DFT results

## V2ReMoS8 (space group Pmm2), neutral S vacancy defect (next to 2 Mo and 1 V), 24-atom cell, from the pure elements
r²SCAN+rVV10 results
energy of formation: 2.9 eV

## Ba8Pt5 (space group Amm2), neutral Ba vacancy defect (9-fold site), 26-atom cell, Pt-rich
MS1 results
remark: doubtful: it includes the strain energy of another functional's geometry
energy of formation: 0.5 eV

## Zr10Ga6C (space group P-31m), neutral Zr vacancy (site 1 of 3), 34-atom cell, from the pure elements
DFT-HSE06 results
remark: doubtful: it includes the strain energy of another functional's geometry
energy of formation: 3.1 eV

## Ga5AlAs2Sb4 (space group Cm), neutral Sb vacancy (site 4 of 4), 36-atom cell, from the pure elements
DFT (LDA) results
remark: doubtful: it includes the strain energy of another functional's geometry
energy of formation: 2.7 eV

## HgZnSTe (space group I212121), neutral S self-interstitial, 32-atom cell, from the pure elements
DFT-PBEsol results
energy of formation: 1.1 eV

## Sc3InGaN5 (space group R3m), neutral O interstitial, 40-atom cell, from the pure elements
DFT-HSE06 results
remark: doubtful: it includes the strain energy of another functional's geometry
energy of formation: 1.0 eV

## Ca4Sb2S (space group I-42d), neutral H in an interstitial position, 28-atom cell, from the pure elements
optB88-vdW results
energy of formation: 0.4 eV

## In2BPAs2 (space group Imm2), neutral P interstitial, 30-atom cell, from the pure elements
DFT (LDA) results
remark: doubtful: it includes the strain energy of another functional's geometry
energy of formation: -1.4 eV

## Ti2Mo2S7Te (space group P3m1), neutral antisite Mo on the Ti sublattice (6-fold site), 36-atom cell, from the pure elements
r²SCAN+D3(BJ)-ATM results
remark: doubtful: it includes the strain energy of another functional's geometry
energy of formation: 1.7 eV

## Mg2Sc2Cu (space group I4/mmm), neutral Mg interstitial, 25-atom cell, from the pure elements
PET-MAD-S 1.6 (machine-learned potential) results
energy of formation: 2.0 eV

## Hf3Zr3VBi2 (space group P31m), neutral V interstitial, 27-atom cell, from the pure elements
BLYP results
remark: doubtful: it includes the strain energy of another functional's geometry
energy of formation: 2.9 eV

## Sc3Cu2Al (space group P4/mmm), neutral Al-on-Cu antisite, 24-atom cell, from the pure elements
DFT-r2SCAN results
energy of formation: -0.3 eV

## Ba2Au6Ge3 (space group P31m), neutral Ge vacancy defect, 33-atom cell, from the pure elements
DFT-PBEsol results
energy of formation: 1.0 eV

## Pt12AgZn3 (space group P4/mmm), neutral antisite Ag on the Pt sublattice (site 3 of 5), 32-atom cell, from the pure elements
N12 results
energy of formation: 0.5 eV

## Sc2IrCu (space group P4/mmm), neutral Ir vacancy defect, 32-atom cell, from the pure elements
DFT-r2SCAN results
energy of formation: 2.7 eV

## Y5Ni2As (space group Fmmm), neutral Y interstitial, 32-atom cell, from the pure elements
DFT-HSE06 results
remark: doubtful: it includes the strain energy of another functional's geometry
energy of formation: 3.6 eV